First-principles data

FeCoSi, (010) film, about 7 Å thick / HSE06 / computed VBM–CBM gap: 0.00 eV
Li3Al2GaO6 in Cm / PBEsol / computed VBM–CBM gap: 1.52 eV
TiNbMnRu, (110) film, about 9 Å thick / HSE06 / computed VBM–CBM gap: 0.00 eV
MgHg3ZnTe5 in R3m, (11-20) surface, 6.8 Å film / HSE06 / computed VBM–CBM gap: 1.82 eV
Ir2GeB2 in I4/mmm / optPBE-vdW / computed VBM–CBM gap: 0.00 eV
LaMnSbO6 in P312, (11-20) surface, 7.7 Å film / HSE06 / computed VBM–CBM gap: 3.10 eV
Li2RuBr6 in P-31m / HSE06+D3(BJ) (remark: doubtful) / computed VBM–CBM gap: 1.17 eV
YNi4ZnSn2 in R-3m, (11-20) surface, 10.5 Å film / HSE06 / computed VBM–CBM gap: 0.00 eV
Sc2Ni6Si in C2/m, (001) surface, 10.7 Å film / HSE06 / computed VBM–CBM gap: 0.00 eV
RbHg2InTe4 in I222, (010) surface, 8.8 Å film / rev-vdW-DF2 / computed VBM–CBM gap: 1.76 eV
Mg2Sc2Co in I4/mmm / PBEsol+DMFT / computed VBM–CBM gap: 0.00 eV
Ag7Cu2 in R-3 / HISS / computed VBM–CBM gap: 0.00 eV